Simulation summary

| Compound | Space group | Functional | Ionisation energy [eV] |
|---|---|---|---|
| BaV₁₃O₁₈ (31̄2̄1) surface | R3̄, no. 148 | DFT (r2SCAN) | 3.19 |